Computed values

Task: estimate the rev-vdW-DF2 result for a neutral W vacancy in WMoSe2Te2 (P-6m2) (24-atom cell, from the pure elements) (remark: doubtful).
Answer: formation enthalpy 2.15 eV

Task: estimate the DFT (PBEsol) result for WGeSi (Cm).
Answer: min. internuclear distance 2.578 Å

Q: What does optB88-vdW give for a neutral Ti vacancy in TiZr2N3 (P-3m1) (24-atom cell, from the pure elements) (remark: doubtful: it includes the strain energy of another functional's geometry)?
A: The formation enthalpy is 3.50 eV.

Q: What does DFT (PBEsol) give for an In atom occupying a Ge lattice site in W2MoGeSi5 (P1) (1 in 4)?
A: The average DOS within approximately ±0.4 eV of the Fermi level is 0.175 states/eV per atom.